Computed values

With RPBE ΔSCF on r2SCAN+rVV10 geometries, we obtain for a surface Pt atom (bonded to 9 Pt, and to O of the adsorbate; 0.1 Å above the adsorbate-free surface's top heavy atom; one of 3 alike) beside reacted N2O (split into N2 (on Pt) and O (on Pt)) on clean Pt(111) (coverage 0.94 per nm²) (remark: other products may be lower) a BE(Pt 4f7/2) relative to the Fermi edge with single-line experimental calibration of 71.15 eV and a ΔBE(Pt 4f7/2) vs. the substrate peak of 0.09 eV.